With HSE06@PBE, we obtain for rhombohedral AsLi$_{2}$O$_{6}$Ta in R3 (+2.4% biaxial strain parallel to (0001), zero out-of-plane strain) a theoretical VBM–CBM gap of 4.11 eV. With PBE, we obtain for monoclinic HfO$_{8}$TiV$_{2}$ in Pm (under biaxial strain of +1.6% in the (010) plane) a theoretical VBM–CBM gap of 0.18 eV.